When the reaction Al(CH3)3* → Al(CH3)2* + CH3* on Al/Ni-terminated NiAl(110) precovered with 1.2 acac per nm² (1.64 nm² cell, acac: acetylacetonate) is calculated with rev-vdW-DF2 (remark: this method missed its lab check on clean surfaces' barriers; the clean surface's cell may differ in width), the ΔΔE_TS (covered − clean, each vs. gas phase) is -0.08 eV.